a-SiO2 (4.1 OH/nm²), reaction Si(OH)(OtBu)3 → C12H27O4Si* + H* (by O-H scission, opening one of the surface's Si-O bonds; Si(OH)(OtBu)3 = tris(tert-butoxy)(hydroxy)silane), supercell area 1.45 nm², p_gas = 10 Pa
functional: transition-state theory on ωB97M-V//r2SCAN+rVV10
remark: r2SCAN+rVV10 missed its lab check on sticking probabilities; one patch of a glass that a learned potential made; the product can fall back, so it assumes a further step that takes 1 s; the slab has a lower form
common logarithm of the net per-site reaction rate in s⁻¹ at 150 °C, competition from other reactions ignored: -1.9
common logarithm of the net per-site reaction rate in s⁻¹ at 250 °C, competition from other reactions ignored: -1.3
common logarithm of the net per-site reaction rate in s⁻¹ at 350 °C, competition from other reactions ignored: -3.6
common logarithm of the net per-site reaction rate in s⁻¹ at 450 °C, competition from other reactions ignored: -5.4

a-Si3N4 surface bearing 4.3 NH2 groups and 4.3 NH groups per nm², reaction Mo(CO)6 → MoC6O6(NH2)* (in which the surface's Si-N bond parts, with what it took from the surface in brackets) at a full inhibitor layer of acetic acid (bound by AcOH + NH2* → C2H3O2* + NH3; 4.3 per nm²), less one molecule per cell,, supercell area 1.16 nm², p_gas = 10 Pa
functional: transition-state theory on HSE06-D3(BJ)//r2SCAN+rVV10
remark: not checked against measurements; its edge-sharing tetrahedra may be unusually reactive; one patch of a glass that a learned potential made; the slab has a lower form; with estimated vibrations
common logarithm of the net per-site reaction rate in s⁻¹ at 150 °C, competition from other reactions ignored: -11.8
common logarithm of the net per-site reaction rate in s⁻¹ at 250 °C, competition from other reactions ignored: -9.6
common logarithm of the net per-site reaction rate in s⁻¹ at 350 °C, competition from other reactions ignored: -8.3

bare Ru(0001), reaction Ti(NMe2)4 → C8H23N4Ti* + H* (by C-H scission; Ti(NMe2)4 = tetrakis(dimethylamido)titanium) at a full inhibitor layer of acetylacetone (enol) (bound by Hacac → C5H7O2* + ½ H2; 2.5 per nm²), less one molecule per cell,, 1.57 nm² cell, gas at 10 Pa
functional: transition-state theory on optB88-vdW//r2SCAN+rVV10
remark: not checked against measurements; assumes that the H is carried off; with estimated vibrations
common logarithm of the net per-site reaction rate in s⁻¹ at 150 °C, competition from other reactions ignored: 0.5
common logarithm of the net per-site reaction rate in s⁻¹ at 250 °C, competition from other reactions ignored: -0.9
common logarithm of the net per-site reaction rate in s⁻¹ at 350 °C, competition from other reactions ignored: -1.8

a-Al2O3 (7.2 OH/nm²), reaction O-[C4H12NSi]* + Mo(NtBu)2(NMe2)2 → O-Mo(NtBu)2(NMe2)* + [C4H12NSi]NMe2 (Mo(NtBu)2(NMe2)2 = bis(tert-butylimido)bis(dimethylamido)molybdenum) at a full inhibitor layer of bis(dimethylamino)dimethylsilane (bound by SiMe2(NMe2)2 + H* → SiC4H12N* + C2H7N; 1.8 per nm²), less one molecule per cell,, supercell area 1.11 nm², p_gas = 10 Pa
functional: transition-state theory on HSE06-D3(BJ)//r2SCAN+rVV10
remark: not checked against measurements; an unconfirmed saddle; crowded by its periodic images; one patch of a glass that a learned potential made; other bonds change too; the slab has a lower form; with estimated vibrations
common logarithm of the net per-site reaction rate in s⁻¹ at 150 °C, competition from other reactions ignored: -13.8
common logarithm of the net per-site reaction rate in s⁻¹ at 250 °C, competition from other reactions ignored: -12.6
common logarithm of the net per-site reaction rate in s⁻¹ at 350 °C, competition from other reactions ignored: -11.8

pristine W(110), reaction HfCp2Cl2 → C10H9Cl2Hf* + H* (by C-H scission; HfCp2Cl2 = dichlorobis(cyclopentadienyl)hafnium) at a full inhibitor layer of aniline (bound by aniline → C6H6N* + ½ H2; 2.0 per nm²), supercell area 1.48 nm², p_gas = 10 Pa
functional: transition-state theory on optB88-vdW//r2SCAN+rVV10
remark: not checked against measurements; assumes that the H is carried off; with estimated vibrations
common logarithm of the net per-site reaction rate in s⁻¹ at 150 °C, competition from other reactions ignored: 3.5
common logarithm of the net per-site reaction rate in s⁻¹ at 250 °C, competition from other reactions ignored: 2.6
common logarithm of the net per-site reaction rate in s⁻¹ at 350 °C, competition from other reactions ignored: 1.9